Calculated properties

1. non-crystalline In–Ga–Zn oxide with [In]:[Ga]:[Zn] = 4:1:1, In atom (bonded to 6 O at 2.06 to 2.43 Å) (the higher in coupling of 2 such), pristine structure from quench run 3: r²SCAN with semicore states (remark: such values missed their lab check, which had only other elements; a learned potential made the glass) quadrupole coupling C_Q of ¹¹⁵In 338 MHz
2. (101)-oriented α-cristobalite SiO2 with a single-silanol surface concentration of 4.9 × 10¹⁴ cm⁻², surface O atom (bonded to Si, and to Si of the adsorbate; 0.1 Å above the adsorbate-free surface's top heavy atom) beside the adsorbed product of the step O-SiH2I* + H2O → O-SiH2(OH)* + HI (earlier: SiH2I2 binds at O-H and loses I as HI), at a coverage of 0.61/nm²: r²SCAN ΔSCF on r²SCAN+rVV10 geometries (remark: its lab check passed, but had no case like this; the product may have lower forms) core-level O 1s binding energy (from the vacuum level of the adsorbate-free surface, calibrated to one measured line) 537.98 eV, core-level O 1s binding-energy shift (relative to the substrate's own line) 0.00 eV, initial-state part of the O 1s shift (relative to the substrate's own line) -0.14 eV, final-state (screening) part of the O 1s shift (relative to the substrate's own line) 0.14 eV
3. gas-phase dissociative ionization e⁻ + RuMeF2 → RuF2 + CH3⁺ + 2 e⁻: ωB97M-V//ωB97X-D3(BJ) (remark: not checked against measurements) thermochemical threshold energy at 0 K 11.71 eV
4. CH2CHO* dissociation to CHCHO* + H* at the (110) surface of tungsten: rev-vdW-DF2 (remark: not checked against measurements) reaction energy (each species adsorbed separately) -0.54 eV
5. tetragonal copper dialuminide (I4/mcm, tetragonal), paired Cu and Al vacancies: r²SCAN (remark: not checked against measurements; a lower path may exist) migration volume (in the basal plane) 4.0 Å³, Vineyard attempt frequency (in the basal plane) 3.6 THz, magnitude of the saddle's imaginary frequency (in the basal plane) 3.5 THz
6. anatase TiO2 supercell of 8 formula units with 1 Ti replaced by Y and 1 Li added interstitially, most stable of the configurations tested, unstressed, P1 space group: HSE06 on r²SCAN+rVV10 geometries (remark: not checked against measurements; functionals give different space groups) computed band gap 3.3 eV
7. amorphous InGaZnO4 (cooled at 270 K/ps), O atom (of a hydroxyl; neighbours Ga at 1.85 Å (which has 4 O), Zn at 1.99 Å (4 O); H at 0.975 Å; 0.98 Å from the defect) at an O vacancy holding two H (charge +2; as one H on metal and a hydroxyl; the missing O was bonded to 1 In, 1 Ga and 2 Zn; nearest metals Ga at 1.8 Å, In at 2.1 Å, Zn at 2.4 Å, Zn at 2.5 Å and In at 3.5 Å): r²SCAN (remark: not checked against measurements; a learned potential made the glass; without the cell's charged background, about 0.2 eV higher per unit of positive charge; with the core hole its sign may differ) initial-state O 1s binding-energy shift (relative to its element's mean in the defect-free film) 1.06 eV, initial-state O 1s binding-energy shift (relative to the same atom without the defect) 1.50 eV
8. Pt(111) with one top-layer Pt atom replaced by Cu: r²SCAN+rVV10 on rescaled rev-vdW-DF2 geometries (remark: the same calculation in rev-vdW-DF2 missed its lab check on pure metals) substitution energy (Cu taken from solid Cu, Pt returned to solid Pt) -0.15 eV, segregation energy (from the like site 4.6 Å deep, negative if this site is favored) 0.47 eV
9. TiN(100) (clean surface), Mo(C6H6)2 adsorbed on a full inhibitor layer of butanethiol (bound by BuSH → C4H9S* + ½ H2; 5.6 per nm²), less one molecule per cell,, A = 1.78 nm² per cell: rev-vdW-DF2//r²SCAN+rVV10 (remark: not checked against measurements; a structure isn't fully relaxed; the reference layer relaxed to a lower form) molecular adsorption energy (negative if bound) -0.52 eV
10. single interstitial Y atom in a-SiO2, E_F = E_CBM − E_g/2: r²SCAN (remark: not checked against measurements; a learned potential made the glass) most stable charge state 1 e
11. freestanding (101)-oriented HfO2 thin film 8 cation layers thick, cut from the ferroelectric orthorhombic Pca2_1 phase, c as the polar axis, biaxial strain of -1.5%, no adsorbates, positive and negative faces defined by the unrelaxed slab's polarization: r²SCAN+rVV10 (remark: not checked against measurements; the film left that phase as it relaxed, and what it became depends on the search) mean bond length in cation layer 1 (counted from the polarization's positive face) 2.058 Å, mean bond length in cation layer 2 (counted from the polarization's positive face) 2.093 Å, mean bond length in cation layer 3 (counted from the polarization's positive face) 2.104 Å, mean bond length in cation layer 4 (counted from the polarization's positive face) 2.093 Å, mean bond length in cation layer 5 (counted from the polarization's positive face) 2.092 Å, mean bond length in cation layer 6 (counted from the polarization's positive face) 2.105 Å
12. Ni(CH3CH(CH2)CH3)(tmeda)Cl adsorbed on Al/Ni-terminated NiAl(110), tmeda: tetramethylethylenediamine: optB88-vdW//rev-vdW-DF2 (remark: the same calculation in rev-vdW-DF2 missed its lab check) formation energy (against Ni(s), CH4(g), NH3(g), HCl(g) and H2(g)) 6.55 eV
13. SiF(ads) on O-precovered Mo(110) with an O areal density of 10.7 × 10^14 cm⁻², in-plane cell area 1.12 nm²: rev-vdW-DF2 (remark: the layer has a lower arrangement that the search missed) net Bader charge on the adsorbate -0.14 e, work function change on adsorption 0.36 eV, highest harmonic wavenumber of the adsorbate 885 cm-1
14. acid ionization [Ir(OH)4(H2O)2](aq) ⇌ H⁺(aq) + [Ir(OH)5(H2O)]⁻(aq): ωB97M-V/SMD//B3LYP-D4 with no outer waters and a literature proton hydration energy (remark: this method missed its lab check; the method's mean absolute error on like measurements is 4.1 log units) pKa at 25 °C 4.1, standard Gibbs energy of reaction at 25 °C 23.4 kJ/mol
15. a-Al2O3 with a surface OH coverage of 7.2 per nm², reaction PH3 → PH2* + H*, A = 1.11 nm² per cell: rev-vdW-DF2//r²SCAN+rVV10 (remark: not checked against measurements; one patch of a glass that a learned potential made; the slab has a lower form) reaction energy (from the separated reactants to the adsorbed products, with the surface annealed) 1.28 eV
16. the reaction H2* → 2 H* on Ir(211): harmonic transition-state theory on RPBE//rev-vdW-DF2 (remark: it probably has a faster way to split; the saddle is mainly another motion than the bond's breaking) log10 of the forward rate constant in s⁻¹ (200 °C) 9.0, log10 of the forward rate constant in s⁻¹ (300 °C) 9.4, log10 of the forward rate constant in s⁻¹ (400 °C) 9.6, log10 of the backward rate constant in s⁻¹ (300 °C, per site at unit coverages) 0.9, log10 of the reaction probability per collision from the gas (300 °C) -2.9
17. 4-layer stack of GaSe in AbbA BccB CaaC AbbA stacking, anion positions in capital letters, lowest atomic plane first: optB86b-vdW (remark: not checked against measurements) spacing between the facing atomic planes of layers 1 and 2 (from the bottom) 3.213 Å, spacing between the facing atomic planes of layers 2 and 3 (from the bottom) 3.209 Å, spacing between the facing atomic planes of layers 3 and 4 (from the bottom) 3.212 Å
18. the reaction RuO(C2H5)F3* → RuO(C2H4)F3* + H* on Ru(0001): harmonic transition-state theory on r²SCAN+rVV10//rev-vdW-DF2 (remark: the same calculation in rev-vdW-DF2 missed its lab check on barriers) log10 of the forward rate constant in s⁻¹ (200 °C) 5.4, log10 of the forward rate constant in s⁻¹ (300 °C) 6.6, log10 of the forward rate constant in s⁻¹ (400 °C) 7.5, log10 of the backward rate constant in s⁻¹ (300 °C, per site at unit coverages) 3.7
19. cubic nickel disilicide (Fm-3m, cubic), free-standing [110] NW (diameter 0.63 nm), modeled as a periodic Ni3Si6 cell of 9 atoms: RPBE on rescaled r²SCAN geometries density of states at the Fermi level 0.347 states/(eV atom)
20. gaseous Mo(CO)2(CNMe)⁺, doublet, cation of: dicarbonyl(methyl isocyanide)molybdenum: ωB97M-V//ωB97X-D3(BJ) (remark: a ground state's spin is unsure) electronic energy of the quartet relative to the doublet 0.13 eV
21. clean In2O3(111) surface of the bixbyite phase, reaction In(acac)* + Hacac(g) → In(acac)2* + H* (on O) at a top In atom (originally bonded to 5 O), surface area of 1.78 nm² per cell: rev-vdW-DF2//r²SCAN+rVV10 (remark: not checked against measurements; a state may be metastable) reaction energy of the ligand's uptake -0.68 eV
22. (110)-oriented silicon with hydrogen surface termination outside the reaction site, band of the bend of SiH bonded to three Si (2 modes per cell) at the reacting site before the step SbH3(g) → SbH2* + H* (at two bonded surface atoms (bare Si and bare Si)), in-plane cell area of 1.3 nm²: r²SCAN+rVV10 harmonic wavenumber of the band's lowest mode 615 cm-1, harmonic wavenumber of the band's highest mode 631 cm-1
23. gas-phase reaction PdCl2(cod) → PdCl(cod) + Cl, cod: 1,5-cyclooctadiene: ωB97M(2)//PBE0-D3(BJ) (remark: not checked against measurements) bond dissociation enthalpy at 298 K 293.9 kJ/mol
24. the reaction Rh(CH2CHCH2)* + H* → Rh* + CH3CHCH2* on Al/Rh-terminated RhAl(110): rev-vdW-DF2 (remark: the saddle is only one stage's, and another may be higher; DFT didn't follow the whole path) Rh-C distance in the transition state (breaking bond) 2.45 Å, C-H distance in the transition state (forming bond) 1.11 Å, magnitude of the transition state's imaginary frequency (rigid slab) 103 cm-1, net Bader charge on the adsorbate in the transition state -1.01 e, zero-point correction to the forward barrier 0.08 eV